First-principles data

According to DFT-PBE, Ge substituting for P (next to 3 Ga and 1 In) in InGa2P3 (Cm) (under -3.6% of biaxial strain in the (11-20) plane ({110} on the underlying cubic axes), 1 in 12) has a ΔE_sub of 1.47 eV.
According to DFT (LDA), I substituting for Te in tetradymite-type Sb2SeTe2 (No. 166) (sublattice concentration 1/14) (remark: doubtful: it includes the strain energy of another functional's geometry) has a ΔE_sub of -0.23 eV.
At the MACE-MPA-0+D3(BJ) (machine-learned potential) level, Bi substituting for Mo in WMoSe4 (C2/m) (1 in 4) shows a ΔE_sub of 4.27 eV.
At the MACE-MPA-0 (machine-learned potential) level, In substituting for Cu in Ba2Cu2LaO8Ta (No. 123) (sublattice concentration 1/4) shows a ΔE_sub of -1.34 eV.
According to SevenNet-0 (machine-learned potential), Sb substituting for Te in Cd3SSeTe (P3m1) (1 in 4) has a ΔE_sub of 0.90 eV.
According to DFT-r2SCAN, Al substituting for Hf in GeHfMg2O6 (No. 146) (sublattice concentration 1/4) (remark: doubtful) has a ΔE_sub of 4.19 eV.
According to LAK, In substituting for Ge (next to 2 Ge and 2 Si) in Ge5Si (No. 8) (biaxial ε_∥ = +1% on (001), doping level 1/25) (remark: doubtful: it includes the strain energy of another functional's geometry) has a ΔE_sub of 0.79 eV.
At the DFT-PBE level, Si substituting for Ge (next to 4 Sn) in Ge2Sn (No. 156) (sublattice concentration 1/16) shows a ΔE_sub of 0.21 eV.
According to DFT-PBE, Na substituting for Li in LiO4Ti2 (No. 141) (sublattice concentration 1/4) has a ΔE_sub of 0.92 eV.
According to MACE-MPA-0 (machine-learned potential), N substituting for Ge in ordered Ge0.25Si0.75 (No. 166) (sublattice concentration 1/8) has a ΔE_sub of 0.85 eV.
At the DFT-PBEsol level, P substituting for S in MnS (R-3m) (1 in 14) shows a ΔE_sub of 1.30 eV.
At the DFT-PBE level, Cl substituting for O in ordered Mg0.5Zn0.5O (No. 166) (sublattice concentration 1/14) shows a ΔE_sub of 4.70 eV.
According to PBE+D3(BJ), Si substituting for B in BN2Na3 (No. 14) (sublattice concentration 1/4) (remark: doubtful: it includes the strain energy of another functional's geometry) has a ΔE_sub of 2.34 eV.
According to PBE+D3(BJ), In substituting for Al (site 5 of 6) in ordered AlAs0.5P0.5 (No. 156) (sublattice concentration 1/18) (remark: doubtful: it includes the strain energy of another functional's geometry) has a ΔE_sub of 0.74 eV.
At the SevenNet-0 (machine-learned potential) level, B substituting for C (site 2 of 2) in C2Si3 (No. 166) (sublattice concentration 1/16) shows a ΔE_sub of 0.77 eV.
According to MACE-MPA-0 (machine-learned potential), Ga substituting for Fe in FeNi3 (No. 139) (sublattice concentration 1/8) has a ΔE_sub of -0.56 eV.